DFT results

tetragonal MgHf4Co5 (#123) by DFT-PBEsol → reflectance at 589 nm 52.27 %
tetragonal Fe7Pb (#139) by WC → density of electronic states g(E) within roughly 0.2 eV on either side of the Fermi level 0.833 states/eV per atom, spin polarization near the Fermi level -12.55 %, largest atomic spin magnetic moment 2.492 μ_B
trigonal ordered WS1.75Te0.25 (#156) by r2SCAN+D3(BJ) (remark: without LO-TO splitting) → ω_max(Γ) 437 cm^-1
hexagonal Li3Sb (#194), (0001) biaxial strain, ε = +2.4% by optB88-vdW → strain energy 5.785 meV per atom, direction-averaged in-plane stress σip (positive for tension) 1.783 GPa
rhombohedral ordered InAs0.4Sb0.6 (#160) by r2SCAN+D3(BJ) → calculated bandgap 0.0 eV [expt.: InAs0.4Sb0.6 (alloy, F-43m): optical gap 0.1 eV (298 K, approximate composition of gap minimum; may be raised by Moss-Burstein shift, optical absorption)]
rhombohedral TlGaF6 (#148), (0001) biaxial strain, ε = -1.5% by DFT (r2SCAN) → effective mass of electrons 0.56 m_0
tetragonal TiGeO4 (#82), in the SiGeO4 lattice by hybrid DFT (HSE06) → second-order elastic constant C33 36.44 GPa, second-order elastic constant C44 3.26 GPa, Poisson's ratio (Voigt–Reuss–Hill average) 0.374, isotropic aggregate VP 3.270 km s⁻¹, vt (polycrystal) 1.468 km s⁻¹, ΘD (elastic) 196.4 K
monoclinic Mg2ZnO3 (#11) by LAK (remark: doubtful: it includes the strain energy of another functional's geometry) → ΔHf -2.6 eV atom⁻¹
Zr2Nb2Cr6CoNi (P2/m) by HSEsol → calculated bandgap 0.0 eV
rock salt NiO, (001) biaxial strain, ε = -0.8% by revTPSS (remark: not the ground state) → density of electronic states g(E) within roughly 0.2 eV on either side of the Fermi level 0.225 states/eV per atom, mean Fermi speed 2.369 10⁵ m/s, spin polarization near the Fermi level 31.72 %, largest atomic spin magnetic moment 1.624 μ_B, strain energy 1.665 meV per atom, direction-averaged in-plane stress σip (positive for tension) -3.137 GPa [expt.: unstrained NiO (rock salt, Fm-3m): ordered moment 2 μB (for Ni)]
monoclinic Cr6CSe2 (#12) by PBEsol+DMFT → maximum long-time d-shell magnetic moment in the paramagnetic phase 0.455 μ_B, maximum short-time (τ = 0) d-shell moment 2.020 μ_B, m*/m_band 1.395
rhombohedral NiVO3 (#148) by PBEsol+DMFT → maximum long-time d-shell magnetic moment in the paramagnetic phase 1.808 μ_B, maximum short-time (τ = 0) d-shell moment 1.874 μ_B